Q: What does PBEsol give for Ta5Rh (C2/m)?
A: The θD from the mean sound velocity is 299.7 K.

Task: estimate the optB88-vdW result for BaPdZn2 (R-3m).
Answer: θD from the mean sound velocity 206.2 K

Task: estimate the PBEsol result for La2PbSnO6 (R-3).
Answer: θD from the mean sound velocity 314.0 K

Q: What does PBEsol give for ZrRuPdGa (I-4m2)?
A: The θD from the mean sound velocity is 347.5 K.

Task: estimate the PBEsol result for Sc3S4 (C2/m).
Answer: θD from the mean sound velocity 482.5 K

Q: What does PBEsol give for Zr2MoCu (Fm-3m)?
A: The θD from the mean sound velocity is 334.4 K.

Task: estimate the PBEsol result for LiZn2AlSe4 (I-42m).
Answer: θD from the mean sound velocity 267.6 K

Task: estimate the PBEsol result for FrCsAg2Te2 (P-3m1).
Answer: θD from the mean sound velocity 153.3 K

Q: What does PBEsol give for ScInCO (P6_3mc)?
A: The θD from the mean sound velocity is 498.9 K.

Q: What does PET-MAD-S 1.6 (machine-learned potential) give for Sr2AuAs (R-3m)?
A: The θD from the mean sound velocity is 186.5 K.

Task: estimate the HSE06 result for Mg2Hg2ZnS5 (Cm).
Answer: θD from the mean sound velocity 247.6 K

Q: What does PBEsol give for BaNbBiO6 (P312)?
A: The θD from the mean sound velocity is 292.8 K.

Q: What does PBEsol give for Cd5HgS4Te2 (P1)?
A: The θD from the mean sound velocity is 184.9 K.

Q: What does PBEsol give for LiIrS2 (P-3m1)?
A: The θD from the mean sound velocity is 336.8 K.

Q: What does PBEsol give for Cs2MgI3Cl (Immm)?
A: The θD from the mean sound velocity is 113.7 K.

Q: What does PBEsol give for CsRb2TlCl4 (I4/mmm)?
A: The θD from the mean sound velocity is 144.6 K.